Computed values

| compound | symmetry | method | density of states within about 0.2 eV of the Fermi energy [states/eV per atom] | G_VRH [GPa] | polycrystalline Young's modulus (Hill) [GPa] | second-order elastic constant C11 [GPa] | second-order elastic constant C12 [GPa] | second-order elastic constant C13 [GPa] |
|---|---|---|---|---|---|---|---|---|
| tetragonal NbZrSi2Sb2 | P4mm | GGA-PBEsol | 0.275 | 98.28 | 236.0 | 224.7 | 79.55 | 83.48 |